{"formula": "hydroxylated α-Al2O3(0001) with a bridging OH density of 15.3 nm⁻²", "case": "band of the bend of OH bonded to two Al (mixed with the bend of OH bonded to two Al and Hf; the 2nd highest in wavenumber of 3 such; 5 modes per cell) at the reacting site before the step O-H* + (O)2HfCl2* → (O)3HfCl* + HCl (earlier: HfCl4 binds at O-H and loses Cl as HCl, then the grafted group loses Cl as HCl to another O-H), lateral cell size 1.4 nm²", "xc": "PBEsol", "remark": "not checked against measurements", "infrared intensity per cell for polarization perpendicular to the surface [km/mol]": 220}